At the HSE06 hybrid DFT level, Ti4Ru5Ge [P4/mmm] (remark: doubtful) shows a density of states within about 0.2 eV of the Fermi level of 0.129 states/eV per atom. At the HSEsol level, the (0 1 0) face of Mg$_3$Ag$_3$Zn$_2$ intermetallic [Immm, orthorhombic] (thickness t = 11.2 Å) shows a work function of 4.17 eV. According to r2SCAN-L, the (0 1 0) face of orthorhombic Pd$_2$Sn (thickness t = 8.7 Å) (remark: doubtful: it includes the strain energy of another functional's geometry) has a surface energy of 1.08 J/m2. At the r2SCAN meta-GGA level, the cesium vanadium fluoride Cs$_2$VF$_6$ [Fm$\bar{3}$m, cubic] (remark: doubtful: the run may have ended in a false, metastable or unconverged electronic or spin state) shows a largest spin moment on one atom of 0.870 μB. According to PET-OMat-S (machine-learned potential), LaPt3Sb [I4mm] has a volume of 21.4 Å³/atom. According to SOGGA11, a neutral Ca-on-Sr antisite in SrCa2Ir [Cmcm] (24-atom cell, from the pure elements) (remark: doubtful: it includes the strain energy of another functional's geometry) has a defect formation energy of -0.32 eV. According to GGA-PBEsol, MoFe$_3$Ir$_{12}$ intermetallic [P4/mmm, tetragonal] (remark: not the ground state) has an elastic constant C13 of 169.0 GPa, an elastic constant C33 of 466.9 GPa, an elastic constant C44 of 231.0 GPa, a largest spin moment on one atom of 2.673 μB and a Poisson's ratio (Hill average) of 0.207. According to GGA-PBEsol, the cobalt nickel silicide CoNi$_2$Si$_3$ [P4/mmm, tetragonal] has a reflectance at 589 nm of 52.78 %, a refractive index at 589 nm of 2.540, an extinction coefficient at 589 nm of 2.998, a refractive index at 193 nm of 2.466 and an extinction coefficient at 193 nm of 3.745. According to GGA-PBEsol, Mn substituting for W (Mn$_{\mathrm{W}}$) (next to 3 Mo, 4 Ta and 7 W) in Ta$_2$W$_4$Mo intermetallic [R$\bar{3}$m, rhombohedral] (1 in every 16 substituted) has a density of states within about 0.4 eV of the Fermi level of 0.433 states/eV per atom. At the r2SCAN meta-GGA level, S substituting for Sb (S$_{\mathrm{Sb}}$) (next to 4 Ga) in Ga$_3$Al$_2$P$_3$Sb$_2$ [R3m, rhombohedral] (1 in every 8 substituted) shows a lattice constant a of 4.040 Å, a lattice constant c of 49.65 Å, a mean distance from the doped site to its 4 nearest neighbours of 2.490 Å and a change in volume per atom of -1.200 %. According to SG4, Ca$_2$RhIr$_3$Sn$_4$ intermetallic [P$\bar{4}$m2, tetragonal] has a density of states within about 0.4 eV of the Fermi level of 0.499 states/eV per atom. At the r2SCAN meta-GGA level, Hf$_2$NbCN$_2$ [I4mm, tetragonal] shows an energy of formation of -1.44 eV/atom. At the PBEsol+DMFT level, the (11-20) surface of Mn4AuC2As [P-6m2] (4.4 Å film) shows a largest lasting moment of a d shell in the paramagnet of 3.355 μB and a largest instantaneous moment of a d shell of 3.563 μB. According to SCAN+rVV10, a neutral Te-on-S antisite defect (Te$_{\mathrm{S}}$) (site 3 of 7) in Ta$_2$W$_2$S$_7$Te [P3m1, trigonal] (supercell size: 36 atoms, reference: pure elements) (remark: doubtful: it includes the strain energy of another functional's geometry) has a defect formation energy of 1.24 eV. According to GGA-PBEsol, Zn substituting for Al (Zn$_{\mathrm{Al}}$) (site 2 of 2) in Ga$_3$Al$_2$P$_2$As$_3$ [Cm, monoclinic] (1 in every 6 substituted) has a substitution energy of 1.12 eV. At the r2SCAN meta-GGA level, the (1 1 0) face of MoNi$_2$Zn intermetallic [P4/mmm, tetragonal] (thickness t = 7.4 Å) shows a surface energy of 2.37 J/m2. According to HISS, the (11$\bar{2}$0) face of BaAgZn$_2$ intermetallic [R3m, rhombohedral] (thickness t = 6.7 Å) has a work function of 2.40 eV. According to optPBE-vdW, a neutral Se vacancy in GeSeTe [C2] (36-atom cell, from the pure elements) (remark: doubtful: it includes the strain energy of another functional's geometry) has a defect formation energy of 0.90 eV. According to optB88-vdW, Sn$_6$GeSi$_5$ [Pm, monoclinic] has a density of states within about 0.4 eV of the Fermi level of 0.082 states/eV per atom. According to r2SCAN meta-GGA, S substituting for Cl (S$_{\mathrm{Cl}}$) (site 2 of 2) in sodium calcium lead chloride Na$_2$CaPbCl$_6$ [R3, rhombohedral] (1 in every 18 substituted) has a substitution energy of 3.05 eV. At the r2SCAN+rVV10 level, the (1 0 1) face of Ti$_3$MoCo$_2$ intermetallic [P4/mmm, tetragonal] (thickness t = 8.6 Å) shows a density of states within about 0.2 eV of the Fermi level of 1.000 states/eV per atom. According to HSE06 hybrid DFT, Cd substituting for Cu (Cd$_{\mathrm{Cu}}$) (site 3 of 3) in Cu$_5$Si$_2$S$_7$ [P1, triclinic] (1 in every 10 substituted) has a substitution energy of -1.02 eV. According to HSE06 hybrid DFT, Sb substituting for Si (Sb$_{\mathrm{Si}}$) in hafnium silicide Hf$_5$Si$_3$ [P6$_3$/mcm, hexagonal] (1 in every 12 substituted) has a density of states within about 0.4 eV of the Fermi level of 0.383 states/eV per atom. At the HSE06 hybrid DFT level, the (1 1 0) face of francium indium oxide FrInO$_2$ [I$\bar{4}$2d, tetragonal] (thickness t = 15.7 Å) shows a surface energy of 0.67 J/m2. According to GGA-PBEsol, the (0 1 0) face of Au$_2$Ag$_7$Ga$_2$ intermetallic [C2/m, monoclinic] (thickness t = 12.0 Å) has a density of states within about 0.2 eV of the Fermi level of 0.341 states/eV per atom. At the LAK level, a neutral Zn-on-W antisite defect (Zn$_{\mathrm{W}}$) in HfWZn$_4$ intermetallic [F$\bar{4}$3m, cubic] (supercell size: 24 atoms, reference: pure elements) (remark: doubtful: it includes the strain energy of another functional's geometry) shows a defect formation energy of -0.45 eV. At the r2SCAN meta-GGA level, the (11$\bar{2}$0) face of titanium chromium aluminum nitride Ti$_4$CrAlN$_2$ [P$\bar{6}$m2, hexagonal] (thickness t = 4.4 Å) shows a density of states within about 0.2 eV of the Fermi level of 0.591 states/eV per atom, a spin polarisation near the Fermi level of 1.05 % and a largest spin moment on one atom of 2.935 μB. At the HSE06 hybrid DFT level, the (11$\bar{2}$0) face of Y$_3$PdAg$_2$ intermetallic [P$\bar{3}$m1, trigonal] (thickness t = 7.5 Å) shows a work function of 3.19 eV. At the GGA-PBEsol level, the (0001) face of MnIr$_2$Al$_4$ intermetallic [R$\bar{3}$m, rhombohedral] (thickness t = 6.7 Å) shows a density of states within about 0.2 eV of the Fermi level of 0.681 states/eV per atom, a spin polarisation near the Fermi level of -49.87 % and a largest spin moment on one atom of 3.013 μB. At the GGA-PBEsol level, the (100) surface of Pd7InSb2 [I4/mmm] (8.0 Å film) shows a work function of 4.54 eV. According to r2SCAN meta-GGA, the (110) surface of ThNiSi [I41md] (5.7 Å film) has a work function of 3.48 eV. According to r2SCAN meta-GGA, the (110) surface of HfTiMoNi [P4mm] (4.5 Å film) (remark: doubtful) has a density of states within about 0.2 eV of the Fermi level of 1.096 states/eV per atom.